First-principles data

Calculations on D019 Fe$_3$Ga in P6$_3$/mmc with HSE06 yield a total spin magnetic moment of the cell of 48.14 μB and a max. atomic spin moment m$_s$ of 2.866 μB. Experiment gives Fe3Ga (Fm-3m) an ordered moment of 2.18 μB (for Fe, 298 K, site D).

Calculations on $\mathrm{Fe_{Ge}}$ in CaIrO3-type magnesium metagermanate (Fe doping level: 25%) with LDA+U yield a total spin magnetic moment of the cell of 4 μB and a max. atomic spin moment m$_s$ of 3.501 μB.

With HLE17, we obtain for $\mathrm{Sn_{In}}$ in InAl$_2$NP$_2$ in Imm2 (substitution level 1/5) a total spin magnetic moment of the cell of 0.922 μB and a max. atomic spin moment m$_s$ of 0.152 μB.

With r2SCAN, we obtain for a neutral Sn vacancy in Mg3ZnSn2O8 in Imm2 (28-atom cell) a total spin magnetic moment of the cell of 4 μB and a max. atomic spin moment m$_s$ of 0.809 μB.

With mBJ, we obtain for Mo substituting for V in VSe in Cmcm (1 in 16) a total spin magnetic moment of the cell of 1 μB and a max. atomic spin moment m$_s$ of 2.433 μB.

With r2SCAN, we obtain for $\mathrm{As_{S}}$ (next to 4 Zn) in MgZn$_2$S$_3$ in I$\bar{4}$m2 (As doping level: 6.67%) a total spin magnetic moment of the cell of 1 μB and a max. atomic spin moment m$_s$ of 0.330 μB.

With r2SCAN+rVV10, we obtain for $\mathrm{Mg_{Mn}}$ in beta-Mn$_3$Al$_9$Si (substitution level 1/6) (remark: doubtful: the moment doesn't fit the electron count, so bands are partly filled on this k-mesh) a total spin magnetic moment of the cell of 8.407 μB and a max. atomic spin moment m$_s$ of 2.170 μB.

With mBEEF, we obtain for $\mathrm{K_{La}}$ in Ba$_2$LaTaO$_6$ in R$\bar{3}$ (substitution level 1/4) a total spin magnetic moment of the cell of 1.999 μB and a max. atomic spin moment m$_s$ of 0.141 μB.

Calculations on a neutral Cl vacancy in a sheet of CaMnCl6 (32-atom cell) with r2SCAN yield a total spin magnetic moment of the cell of 13 μB and a max. atomic spin moment m$_s$ of 3.707 μB.

Calculations on $\mathrm{Sn_{Sb}}$ (site 3 of 5) in In$_2$Ga$_4$AsSb$_5$ in P3m1 (substitution level 1/15) with r2SCAN+D3(BJ)-ATM (remark: doubtful: the moment doesn't fit the electron count, so bands are partly filled on this k-mesh) yield a total spin magnetic moment of the cell of 0.556 μB and a max. atomic spin moment m$_s$ of 0.064 μB.

With HISS, we obtain for $\mathrm{Cd_{Ga}}$ in a sheet of BiSb$_2$GaSe$_6$ (substitution level 1/4) (remark: doubtful) a total spin magnetic moment of the cell of 1 μB.

With PBEsol, we obtain for $\mathrm{Cd_{Ga}}$ in Ba$_2$InGaO$_5$ in Ima2 (substitution level 1/4) (remark: doubtful: the moment doesn't fit the electron count, so bands are partly filled on this k-mesh) a total spin magnetic moment of the cell of 0.778 μB and a max. atomic spin moment m$_s$ of 0.135 μB.

Calculations on $\mathrm{N_{O}}$ (site 5 of 5) in Cs$_2$Bi$_2$O$_5$ in P1 (N doping level: 20%) with r2SCAN (remark: doubtful) yield a total spin magnetic moment of the cell of 0.280 μB and a max. atomic spin moment m$_s$ of 0.128 μB.

Calculations on $\mathrm{Cu_{Mg}}$ in bridgmanite (magnesium metasilicate) (substitution level 1/8) with PBEsol+SOC yield a total spin magnetic moment of the cell of 0.993 μB, a max. atomic spin moment m$_s$ of 0.602 μB and a magnitude of the largest atomic orbital magnetic moment of 0.054 μB.

Calculations on $\mathrm{Ga_{Cd}}$ in Cs$_2$CdS$_2$ in Ibam (substitution level 1/6) with LDA (remark: doubtful: the moment doesn't fit the electron count, so bands are partly filled on this k-mesh) yield a total spin magnetic moment of the cell of 0.875 μB and a max. atomic spin moment m$_s$ of 0.310 μB.

Calculations on $\mathrm{V_{Na}}^{0}$ (site 1 of 2) in sodium orthothioborate in C2/c (28-atom host supercell) with vdW-DF-cx yield a total spin magnetic moment of the cell of 1 μB and a max. atomic spin moment m$_s$ of 0.186 μB.

With HLE17, we obtain for $\mathrm{As_{Se}}$ (site 3 of 3) in ordered GeS$_{0.5}$Se$_{1.5}$ in Cm (As doping level: 5.56%) a total spin magnetic moment of the cell of 1.002 μB and a max. atomic spin moment m$_s$ of 0.479 μB.

Calculations on $\mathrm{V_{As}}^{0}$ in AuAsO$_4$ in I$\bar{4}$ (48-atom host supercell) with TASK yield a total spin magnetic moment of the cell of 4.999 μB and a max. atomic spin moment m$_s$ of 0.960 μB.

With r2SCAN+D3(BJ)-ATM, we obtain for $\mathrm{V_{In}}^{0}$ (next to 4 Se) in CuIn$_5$S$_4$Se$_4$ in P$\bar{4}$2m (28-atom host supercell) (remark: doubtful: the moment doesn't fit the electron count, so bands are partly filled on this k-mesh) a total spin magnetic moment of the cell of 2.615 μB and a max. atomic spin moment m$_s$ of 0.369 μB.

Calculations on $\mathrm{F_{i}}^{0}$ in glaserite-type K$_3$NaMo$_2$O$_8$ in P$\bar{3}$m1 (42-atom host supercell) with r2SCAN yield a total spin magnetic moment of the cell of 1 μB and a max. atomic spin moment m$_s$ of 0.432 μB.

Calculations on $\mathrm{Pb_{Li}}^{0}$ (site 2 of 2) in Li$_2$CaPbCl$_6$ in R3 (30-atom host supercell) with r2SCAN yield a total spin magnetic moment of the cell of 1 μB and a max. atomic spin moment m$_s$ of 0.256 μB.

Calculations on $\mathrm{Mn_{Ti}}$ in ilmenite-type nickel(II) titanate (Mn doping level: 12.5%) with r2SCAN (remark: not the ground state) yield a total spin magnetic moment of the cell of 19 μB and a max. atomic spin moment m$_s$ of 2.716 μB.

With r2SCAN, we obtain for $\mathrm{Br_{Te}}$ (6-fold site) in AgTeO$_3$ in P2$_1$/m (substitution level 1/8) a total spin magnetic moment of the cell of 1 μB and a max. atomic spin moment m$_s$ of 0.360 μB.

Calculations on $\mathrm{Sn_{Bi}}$ in Bi$_2$MoO$_6$ in P4$_2$/mnm (Sn doping level: 12.5%) with PBEsol (remark: doubtful: the moment doesn't fit the electron count, so bands are partly filled on this k-mesh) yield a total spin magnetic moment of the cell of 0.555 μB and a max. atomic spin moment m$_s$ of 0.119 μB.